crystal	space group	theory	result
Ta2GaC MAX phase	P63/mmc	r²SCAN	surface energy for the energetically favored orientation and termination 1.84 J m⁻²; WF of the most easily formed facet in its most stable termination 4.43 eV
tetragonal Zr3Tc2In	P4/mmm, No. 123	r2SCAN+rVV10	surface energy for the energetically favored orientation and termination 1.48 J m⁻²; WF of the most easily formed facet in its most stable termination 3.84 eV
monoclinic BaPt2Pb2	P21/m, No. 11	r²SCAN	surface energy for the energetically favored orientation and termination 0.56 J m⁻²; WF of the most easily formed facet in its most stable termination 3.60 eV
Th3Sn	Pm-3m	r²SCAN	surface energy for the energetically favored orientation and termination 1.05 J m⁻²; WF of the most easily formed facet in its most stable termination 3.53 eV
orthorhombic Ta5Nb4	Fmmm, No. 69	r²SCAN	surface energy for the energetically favored orientation and termination 2.15 J m⁻²; WF of the most easily formed facet in its most stable termination 4.59 eV
tetragonal ZrGeTe	P4/nmm, No. 129	rev-vdW-DF2	surface energy for the energetically favored orientation and termination 0.36 J m⁻²; WF of the most easily formed facet in its most stable termination 4.92 eV
Sc4Rh3Cu	Im-3m	r²SCAN	surface energy for the energetically favored orientation and termination 1.38 J m⁻²
hexagonal ScPtSn	P-62c, No. 190	r²SCAN	surface energy for the energetically favored orientation and termination 1.10 J m⁻²; WF of the most easily formed facet in its most stable termination 4.18 eV
La5ZnTe4	I4/m	r2SCAN+rVV10	surface energy for the energetically favored orientation and termination 0.64 J m⁻²; WF of the most easily formed facet in its most stable termination 3.04 eV
tetragonal Y2BiO2	I4/mmm, No. 139	r2SCAN+rVV10	surface energy for the energetically favored orientation and termination 0.99 J m⁻²; WF of the most easily formed facet in its most stable termination 3.54 eV
cubic Fe2Al3Si	Fd-3m, No. 227	r²SCAN	surface energy for the energetically favored orientation and termination 1.39 J m⁻²
Ti4AlC3	P63/mmc	r²SCAN	surface energy for the energetically favored orientation and termination 1.60 J m⁻²; WF of the most easily formed facet in its most stable termination 4.30 eV
orthorhombic MnCoAs	Pnma, No. 62	r²SCAN	surface energy for the energetically favored orientation and termination 0.84 J m⁻²; WF of the most easily formed facet in its most stable termination 5.10 eV
rhombohedral Zr4O	R-3, No. 148	r²SCAN	surface energy for the energetically favored orientation and termination 1.64 J m⁻²; WF of the most easily formed facet in its most stable termination 3.77 eV
Sc2TeS	R3m	r²SCAN	surface energy for the energetically favored orientation and termination 0.91 J m⁻²; WF of the most easily formed facet in its most stable termination 3.74 eV
cubic Ru2VIn	Fm-3m, No. 225	r²SCAN	surface energy for the energetically favored orientation and termination 1.62 J m⁻²
Sr5Sn3	I4/mcm	r²SCAN	surface energy for the energetically favored orientation and termination 0.58 J m⁻²
orthorhombic Y2B3C2	Cmmm, No. 65	LDA	surface energy for the energetically favored orientation and termination 1.50 J m⁻²
cubic Sc3ZnO	Pm-3m, No. 221	r²SCAN	surface energy for the energetically favored orientation and termination 1.31 J m⁻²; WF of the most easily formed facet in its most stable termination 3.07 eV
tetragonal CeRh2Au	P4/mmm, No. 123	r²SCAN	surface energy for the energetically favored orientation and termination 1.23 J m⁻²; WF of the most easily formed facet in its most stable termination 3.94 eV
tetragonal TaMoN	P4/nmm, No. 129	r²SCAN	surface energy for the energetically favored orientation and termination 1.43 J m⁻²; WF of the most easily formed facet in its most stable termination 2.68 eV
tetragonal Fe8Co	I4/mmm, No. 139	r²SCAN	surface energy for the energetically favored orientation and termination 2.53 J m⁻²; WF of the most easily formed facet in its most stable termination 4.91 eV
trigonal Sc6O	P-31m, No. 162	r²SCAN	surface energy for the energetically favored orientation and termination 1.22 J m⁻²; WF of the most easily formed facet in its most stable termination 3.26 eV
rhombohedral Sc3Ir4In	R-3m, No. 166	r²SCAN	surface energy for the energetically favored orientation and termination 1.62 J m⁻²; WF of the most easily formed facet in its most stable termination 4.71 eV